Calculated properties

electron-impact polar dissociation of ReCl gas to Cl⁻ + Re⁺
functional: PBE0-D3(BJ)//ωB97X-D3(BJ)
remark: not checked against measurements; includes a large, rough spin-orbit shift; a ground state's spin is unsure
thermodynamic threshold energy at 0 K: 7.48 eV

the gas-phase dissociative electron attachment e⁻ + NEtMe2 → NEtMe⁻ + CH3, parent molecule: ethyldimethylamine
functional: r2SCAN-D4//ωB97X-D3(BJ)
remark: not checked against measurements
thermodynamic threshold energy at 0 K: 2.34 eV

gas-phase dissociative electron attachment e⁻ + nPrOH → nPr + OH⁻, parent molecule: 1-propanol
functional: ωB97M-V//ωB97X-D3(BJ)
remark: not checked against measurements
thermodynamic threshold energy at 0 K: 2.27 eV

the gas-phase dissociative electron attachment e⁻ + nOctSH → CH3CH2CH2CH2CH2CH2CH2CHSH⁻ + H, parent molecule: 1-octanethiol
functional: CCSD(T)//ωB97X-D3(BJ)
remark: not checked against measurements
thermodynamic threshold energy at 0 K: 3.30 eV

dissociative electron ionisation of isolated Ru(NH2) (products: Ru, NH2⁺, 2 e⁻)
functional: r2SCAN-D4//ωB97X-D3(BJ)
remark: not checked against measurements; an atom's spin-orbit lowering may be too small
thermodynamic threshold energy at 0 K: 13.77 eV

gas-phase dissociative ionization e⁻ + GaMe2(SH) → GaMe2⁺ + SH + 2 e⁻
functional: ωB97M-V//ωB97X-D3(BJ)
remark: not checked against measurements
thermodynamic threshold energy at 0 K: 9.69 eV

gas-phase dissociative ionization e⁻ + In(Me-amd) → In⁺ + Me-amd + 2 e⁻, Me-amd: N,N'-dimethylacetamidinato
functional: B2GP-PLYP-D3(BJ)//ωB97X-D3(BJ)
remark: not checked against measurements
thermodynamic threshold energy at 0 K: 9.15 eV

electron-induced dipolar dissociation of gaseous ZnH(SH) into ZnH⁺ and SH⁻
functional: B2GP-PLYP-D3(BJ)//ωB97X-D3(BJ)
remark: not checked against measurements
thermodynamic threshold energy at 0 K: 9.30 eV

gas-phase electron-impact dissociative ionization PH(SiH3) + e⁻ → SiH3⁺ + PH + 2e⁻
functional: CCSD(T)//ωB97X-D3(BJ)
remark: not checked against measurements
thermodynamic threshold energy at 0 K: 10.86 eV

F⁻ production by DEA to gas-phase ZrFCl3 with ZrCl3 as the neutral fragment
functional: ωB97M-V//ωB97X-D3(BJ)
remark: not checked against measurements
thermodynamic threshold energy at 0 K: 3.14 eV

gas-phase ion-pair formation e⁻ + RuMeF3 → RuMeF2⁺ + F⁻ + e⁻
functional: r2SCAN-D4//ωB97X-D3(BJ)
remark: not checked against measurements; a ground state's spin is unsure
thermodynamic threshold energy at 0 K: 9.56 eV

the gas-phase dissociative electron attachment e⁻ + BrF2 → BrF⁻ + F
functional: PBE0-D3(BJ)//ωB97X-D3(BJ)
remark: not checked against measurements
thermodynamic threshold energy at 0 K: -1.02 eV